Simulation summary

Within SCAN, Al3BSb4 [Pmm2] is found to have a volume of 26.3 Å³ per atom.

FrBrCl [No. 12] (at 3 GPa) was studied in r²SCAN, where its volume equals 36.4 Å³ per atom.